compound & space group & system & theory & remark & traction (at a rigid opening of 0.25 Å) [GPa] & traction (at a rigid opening of 0.45 Å) [GPa] & traction (at a rigid opening of 0.54 Å) [GPa] & traction (at a rigid opening of 0.65 Å) [GPa] & traction (at a rigid opening of 0.9 Å) [GPa] & traction (at a rigid opening of 1.4 Å) [GPa] \\
\hline
Ru & P63/mmc & cleavage through a sheet of Cd on Ru sites in the (0001) plane, 3.95 Cd per nm² or 1 per 4 primitive cells of the plane, neutral cell, cut between atomic planes 2.13 Å apart & r²SCAN & r2SCAN probably overstates the clean faces' magnetism & 26.8 & 31.9 & 32.4 & 31.8 & 27.9 & 17.3 \\